DFT results

DFT (LDA) predicts that the (11-20) Al2Co surface in P-3m1 (6.9 Å film) has a net moment of 0.22 μB/atom.